* hexagonal CsErS$_2$ in P6$_3$/mmc: r²SCAN+rVV10 (remark: 4f levels left out) energy above hull 0.0 meV/atom, density 5.42 g/cm³
* hexagonal La$_2$Ir$_7$Al$_{12}$ in P$\bar{6}$: DFT-r2SCAN states at Fermi level with spin-orbit coupling 0.19 per eV per atom, cohesive energy with spin-orbit coupling 5.47 eV/atom
* monoclinic phosphoryl nitride in Cc: DFT-r2SCAN hydrostatic bulk modulus 54.7 GPa; vs experimental value: PON (cristobalite-type, I-42d): bulk modulus 59.8 GPa (single crystal, 298 K, fourth-order Birch-Murnaghan fit to 55 GPa, single-crystal X-ray diffraction)
* CrMnRhZn in F-43m: DFT-r2SCAN absorption of a small sphere in water (400 to 700 nm) 15 μm²/μm³, absorption of a small sphere in water (700 to 1350 nm) 5.6 μm²/μm³
* LiRhF6 in R-3: DFT-r2SCAN shear modulus 18.5 GPa, Young's modulus 43.3 GPa, Poisson ratio 0.17, density 3.87 g/cm³, hydrostatic bulk modulus 20.5 GPa, universal anisotropy index 0.87
* tetragonal Pd$_4$PtAgAu$_2$ in P4/mmm: DFT-r2SCAN formation energy -0.06 eV per atom
* orthorhombic Y$_6$Rh$_2$In in Immm: DFT-r2SCAN absorption of a small sphere in water (400 to 700 nm) 18 μm²/μm³, absorption of a small sphere in water (700 to 1350 nm) 5.1 μm²/μm³
* tetragonal AuSn$_3$Se$_4$ in I4/mmm, Mössbauer hyperfine parameters of 119Sn: r²SCAN+rVV10 mean isomer shift against CaSnO3 or SnO2 3.39 mm/s
* monoclinic Cs$_2$CeAcS$_4$ in P2/m: r²SCAN+rVV10 electron density of states mass 1.2 m_e, effective density of conduction states at 300 K 3.2e+19 per cm³, distance to the next conduction band of its spin 0.00 eV, distance to the conduction bottom of the other spin 0.05 eV, hole density of states mass 15 m_e, effective density of valence states at 300 K 1.5e+21 per cm³
* tetragonal NdOsSi$_3$ in I4mm: DFT-r2SCAN interband ε2 (3 eV) 15, interband ε2 (5 eV) 11
* monoclinic Ac(HF)(BF$_4$)$_2$F in P2$_1$/m: DFT-r2SCAN bulk over shear modulus 2.26, longitudinal sound speed 3.59 km/s, transverse sound speed 1.90 km/s, mean sound speed 2.12 km/s, Debye temperature 265 K, minimum lattice thermal conductivity 0.72 W/(m K)
* monoclinic LaMgRu in C2/m: DFT-r2SCAN mean Bader charge (La) 1.06 e, mean Bader charge (Mg) 1.09 e, mean Bader charge (Ru) -2.14 e